DFT results

crystal, symmetry, method, width of the photon-energy range with hyperbolic dispersion [eV], absorptive part ε_2 of the interband dielectric function averaged from 800 to 2500 nm
Ti6CoSe2, "P-62m, #189", r²SCAN, 0.00, 45